We ran HSE06 hybrid DFT on MgGa2GeN4 (No. 31) and found that its calculated Eg (direct) is 3.63 eV.